Computed values

Cd2SnS4 (I-42m, No. 121)
functional: PET-OMat-S (machine-learned potential)
B_0: 25 GPa

La2S2HF (P-6m2, No. 187)
functional: SevenNet-l3i5 (machine-learned potential)
B_0: 78 GPa

LaCu2Zn3 (P6/mmm)
functional: SevenNet-l3i5 (machine-learned potential)
B_0: 78 GPa

CaZrBi2 (R-3m, No. 166)
functional: PET-OMat-S (machine-learned potential)
B_0: 48 GPa

CuGePS (R3m, No. 160)
functional: HISS
B_0: 90 GPa

CdZnGe2Sb4 (I-4, No. 82)
functional: SevenNet-l3i5 (machine-learned potential)
B_0: 36 GPa

Ta3Au (P4/mmm)
functional: DFT-r2SCAN
B_0: 208 GPa

CaBiSbF8 (Cm)
functional: rVV10
B_0: 46 GPa

TiPtAg (P4/nmm, No. 129)
functional: MACE-MPA-0 (machine-learned potential)
B_0: 143 GPa

KRbMg2Bi2 (P4mm)
functional: PET-OMat-S (machine-learned potential)
B_0: 18 GPa

Ti2AlO (P63/mmc)
functional: MACE-MPA-0 (machine-learned potential)
B_0: 167 GPa

Pd2InAl (P4/mmm, No. 123)
functional: DFT-PBEsol
B_0: 148 GPa

Pt3Cd (P4/mmm, No. 123)
functional: DFT-HSE06
B_0: 209 GPa

LaPtGe2Si (I4mm, No. 107)
functional: MACE-MPA-0 (machine-learned potential)
B_0: 103 GPa

TaRhCo4 (F-43m)
functional: DFT-PBEsol
B_0: 248 GPa

Ta2W3IrAl2 (P4mm, No. 99)
functional: MACE-MPA-0 (machine-learned potential)
B_0: 236 GPa